Ag₆BSi₂ (#189) was studied in SevenNet-0 (machine-learned potential), where its enthalpy of formation equals 0.40 eV per atom. Within PET-OMat-S (machine-learned potential), TiNbCo₂Si₂ (#11) is found to have an enthalpy of formation of -0.77 eV per atom. In experiments on HAlO2 (boehmite, Cmcm), the formation enthalpy is -998.5 kJ/mol (298 K). HAlO₂ (#58) was studied in revPBE (remark: doubtful: it includes the strain energy of another functional's geometry), where its enthalpy of formation equals -2.08 eV per atom. Within DFT-PBE, ordered SnS₁.₂₅Se₀.₂₅Te₀.₅ (#8) (remark: doubtful: it includes the strain energy of another functional's geometry) is found to have an enthalpy of formation of -0.25 eV per atom.